| Compound | System | Functional | Remark | Result |
|---|---|---|---|---|
| non-crystalline HfO2 with 6.7 surface OH groups per square nanometer | reaction O-H* + ZrCp(NMe2)3 → O-Zr(C5H5)(NMe2)2* + HNMe2 (ZrCp(NMe2)3 = (cyclopentadienyl)tris(dimethylamido)zirconium) at a full inhibitor layer of (dimethylamino)trimethylsilane (bound by SiMe3(NMe2) + H* → SiC3H9* + C2H7N; 2.5 per nm²), 1.19 nm² cell, gas at 10 Pa | transition-state theory on ωB97M-V//r²SCAN+rVV10 | not checked against measurements; a surface atom is drawn up, over an unknown barrier; an unconfirmed saddle; one patch of a glass that a learned potential made; with estimated vibrations | Arrhenius activation energy of the reaction from the adsorbed state (250 °C) 2.08 eV; log10 of the rate constant of the reaction from the adsorbed state in s⁻¹ (250 °C) -10.3; log10 of the reverse rate constant in s⁻¹ (250 °C) 3.3; log10 of the reaction probability per collision (250 °C) -21.5 |
| NH2-terminated α-cristobalite SiO2(101) (4.9 NH2/nm²) | reaction N-H* + RuCp2 → N-Ru(C5H5)* + CpH (RuCp2 = bis(cyclopentadienyl)ruthenium), 1.63 nm² cell, gas at 10 Pa | transition-state theory on ωB97M-V//r²SCAN+rVV10 | r2SCAN+rVV10 missed its lab check on sticking probabilities; a higher saddle may lie on the way; the slab has a lower form; the surface is metastable, as it has a lower form | Arrhenius activation energy of the reaction from the adsorbed state (250 °C) 2.85 eV; log10 of the rate constant of the reaction from the adsorbed state in s⁻¹ (250 °C) -15.3; log10 of the reverse rate constant in s⁻¹ (250 °C) 6.6; log10 of the reaction probability per collision (250 °C) -24.6 |
| bare ruthenium(0001) | reaction Hf(NMe2)4 → C8H23HfN4* + H* (by C-H scission; Hf(NMe2)4 = tetrakis(dimethylamido)hafnium) at a full inhibitor layer of (dimethylamino)dimethyl(octyl)silane (bound by SiMe2(nOct)(NMe2) → SiC12H28N* + ½ H2; 1.9 per nm²), less one molecule per cell,, 1.57 nm² cell, gas at 10 Pa | transition-state theory on optB88-vdW//r²SCAN+rVV10 | not checked against measurements; an unconfirmed saddle; the inhibitors move aside, over an unknown barrier; the reference layer relaxed to a lower form; with estimated vibrations | Arrhenius activation energy of the reaction from the adsorbed state (250 °C) 0.60 eV; log10 of the rate constant of the reaction from the adsorbed state in s⁻¹ (250 °C) 2.8; log10 of the reverse rate constant in s⁻¹ (250 °C) 10.1; log10 of the reaction probability per collision (250 °C) -5.0 |
| bare copper(111) | reaction [C8H17O3P]H* + Hf(NMe2)4 → [C8H17O3P]Hf(NMe2)3* + HNMe2 (Hf(NMe2)4 = tetrakis(dimethylamido)hafnium) at a full inhibitor layer of octylphosphonic acid (bound by OctPO3H2 → PC8H18O3* + ½ H2; 5.4 per nm²), less one molecule per cell,, 1.48 nm² cell, gas at 10 Pa | transition-state theory on r²SCAN+rVV10 | not checked against measurements; from a constrained structure, not a true saddle; the reference layer relaxed to a lower form; with estimated vibrations | Arrhenius activation energy of the reaction from the adsorbed state (250 °C) 3.97 eV; log10 of the prefactor of the reaction from the adsorbed state in s⁻¹ (250 °C) 9.9; log10 of the rate constant of the reaction from the adsorbed state in s⁻¹ (250 °C) -28.4; log10 of the reaction probability per collision (250 °C) -43.4 |
| bare W(110) | reaction Y(MeCp)3 → C18H20Y* + H* (by C-H scission; Y(MeCp)3 = tris(methylcyclopentadienyl)yttrium), 1.13 nm² cell, gas at 10 Pa | transition-state theory on rev-vdW-DF2//r²SCAN+rVV10 | this method missed its lab check on sticking probabilities; crowded by its periodic images; the adsorbed molecule has a nearly broken bond | Arrhenius activation energy of the reaction from the adsorbed state (250 °C) 0.05 eV; log10 of the rate constant of the reaction from the adsorbed state in s⁻¹ (250 °C) 12.8 |
| clean TiN (100) facet | reaction SiMe2(nOct)(NMe2) → C12H28NSi* + H* (by C-H scission, on the surface's metal atoms; SiMe2(nOct)(NMe2) = (dimethylamino)dimethyl(octyl)silane), 1.78 nm² cell, gas at 10 Pa | transition-state theory on r²SCAN+rVV10 | this method missed its lab check on sticking probabilities; crowded by its periodic images; with estimated vibrations | Arrhenius activation energy of the reaction from the adsorbed state (250 °C) 1.65 eV; log10 of the prefactor of the reaction from the adsorbed state in s⁻¹ (250 °C) 12.9; log10 of the rate constant of the reaction from the adsorbed state in s⁻¹ (250 °C) -3.0; log10 of the reverse rate constant in s⁻¹ (250 °C) 1.4; log10 of the reaction probability per collision (250 °C) -7.0 |
| bare C54-TiSi2(001) | reaction C4H9S* + H2 → BuSH + H* at a full inhibitor layer of butanethiol (bound by BuSH → C4H9S* + H*; 5.1 per nm²), 1.57 nm² cell, gas at 10 Pa | transition-state theory on rev-vdW-DF2//r²SCAN+rVV10 | r2SCAN+rVV10 missed its lab check on layers' densities and losses; a higher saddle may lie on the way; the slab has a lower form | Arrhenius activation energy of the reaction from the adsorbed state (250 °C) 0.73 eV; log10 of the rate constant of the reaction from the adsorbed state in s⁻¹ (250 °C) 2.6; log10 of the reverse rate constant in s⁻¹ (250 °C) 10.4; log10 of the reaction probability per collision (250 °C) -14.5 |
| bare molybdenum(110) | reaction MoF6 → MoF4* + F* + F* at a full inhibitor layer of pyridine (bound by pyridine → C5H4N* + ½ H2; 4.6 per nm²), 1.54 nm² cell, gas at 10 Pa | transition-state theory on rev-vdW-DF2//r²SCAN+rVV10 | not checked against measurements; each molecule is taken to wait as the bound ion; from a constrained structure, not a true saddle; the adsorbed precursor is ionized, so this holds only at about one per cell; the inhibitors move aside, over an unknown barrier; the top may be a constrained point on the way into the layer; with estimated vibrations | Arrhenius activation energy of the reaction from the adsorbed state (400 °C) 1.00 eV; log10 of the rate constant of the reaction from the adsorbed state in s⁻¹ (400 °C) 4.6; log10 of the forward rate per site in s⁻¹, ignoring the reverse reaction (400 °C) 4.0 |
| disordered RuO2 layer on Ru(0001), with 3.8 OH per nm² (a model of ruthenium's native oxide) | reaction O-H* + Ti(NMe2)4 → O-Ti(NMe2)3* + HNMe2 (Ti(NMe2)4 = tetrakis(dimethylamido)titanium), 1.57 nm² cell, gas at 10 Pa | transition-state theory on rev-vdW-DF2//r²SCAN+rVV10 | this method missed its lab check on sticking probabilities; a structure isn't fully relaxed; includes a change of the surface's moments; includes a rearrangement of the surface; its electronic state is in doubt; one patch of a glass that a learned potential made | Arrhenius activation energy of the reaction from the adsorbed state (250 °C) 0.35 eV; log10 of the rate constant of the reaction from the adsorbed state in s⁻¹ (250 °C) 9.0 |
| bare cubic TaN(100), distorted | reaction MoCl5 → MoCl4* + Cl* at a full inhibitor layer of pyridine (bound by pyridine → C5H4N* + ½ H2; 5.2 per nm²), 1.54 nm² cell, gas at 10 Pa | transition-state theory on r²SCAN+rVV10 | not checked against measurements; each molecule is taken to wait as the bound ion; from a constrained structure, not a true saddle; its electronic state is in doubt; the adsorbed precursor is ionized, so this holds only at about one per cell; the ideal slab's distortion is peculiar to this cell; the reference layer relaxed to a lower form; with estimated vibrations | Arrhenius activation energy of the reaction from the adsorbed state (400 °C) 1.29 eV; log10 of the prefactor of the reaction from the adsorbed state in s⁻¹ (400 °C) 10.4; log10 of the rate constant of the reaction from the adsorbed state in s⁻¹ (400 °C) 0.8; log10 of the forward rate per site in s⁻¹, ignoring the reverse reaction (400 °C) 0.8 |
| bare NiSi(010) slab cut from the Pnma cell with b as its shortest edge | reaction Hf(NEtMe)4 → HfC9H24N3* + C3H8N* (Hf(NEtMe)4 = tetrakis(ethylmethylamido)hafnium), 2.26 nm² cell, gas at 10 Pa | transition-state theory on rev-vdW-DF2//r²SCAN+rVV10 | this method missed its lab check on sticking probabilities; the slab has a lower form | Arrhenius activation energy of the reaction from the adsorbed state (250 °C) 0.19 eV; log10 of the rate constant of the reaction from the adsorbed state in s⁻¹ (250 °C) 11.4; log10 of the reverse rate constant in s⁻¹ (250 °C) 6.6; log10 of the reaction probability per collision (250 °C) 0.0 |
| Si(100)-(2×1), with one H on each dimer atom, carrying the product of Mo(MeCp)(CO)2(NO) → Mo(MeCp)(CO)(NO)* + CO | reaction MoH(MeCp)(CO)(NO)* + H2 → MoH2(CO)(NO)* + MeCpH, 1.18 nm² cell, gas at 10 Pa | transition-state theory on ωB97M-V//r²SCAN+rVV10 | not checked against measurements; a lower path may exist | Arrhenius activation energy of the reaction from the adsorbed state (250 °C) 1.54 eV; log10 of the rate constant of the reaction from the adsorbed state in s⁻¹ (250 °C) -5.8; log10 of the forward rate per site in s⁻¹, ignoring the reverse reaction (250 °C) -12.6 |